We ran DFT (r2SCAN) on HfV<sub>4</sub>C<sub>3</sub> in P6<sub>3</sub>/mmc and found that its V/N is 11.2 Å³/atom.
We ran DFT-PBE on PbCdTe2 in R3m (remark: without LO-TO splitting) and found that its maximum zone-center phonon frequency (no LO-TO splitting) is 132 cm^-1.
When calcite-type iron(III) borate is calculated with AM05 (remark: not the ground state), the electronic DOS in a window of about ±0.2 eV centered on the Fermi energy is 0.641 states/eV per atom, the spin polarisation near the Fermi level is -27.72 % and the largest on-site spin moment is 3.888 Bohr magnetons. In experiments on it, the ordered moment is 4.7 μB (for Fe, 77 K).
When CoNi<sub>4</sub>Cu<sub>5</sub> in P-6m2 (-1.5% biaxial strain in the (0001) plane) is calculated with DFT-PBEsol (remark: doubtful), the strain component in the direction normal to (0001) is 0.896 %.